Calculated properties

Si8C7Ge (Pm, no. 6) by PBE+D3 → density of states within about 0.4 eV of the Fermi energy 0.076 states/eV per atom
WTiMo2Te8 (Pmm2, no. 25), uniaxially strained by -1.5% along [100] by DFT-r2SCAN → density of states within about 0.4 eV of the Fermi energy 0.398 states/eV per atom
Li9Si4 (P63/mmc, no. 194), using the Li9Ge4 cell parameters by DFT-r2SCAN → density of states within about 0.4 eV of the Fermi energy 0.206 states/eV per atom
PtNi7Ge2Si6 (Pm, no. 6) by DFT-r2SCAN → density of states within about 0.4 eV of the Fermi energy 0.267 states/eV per atom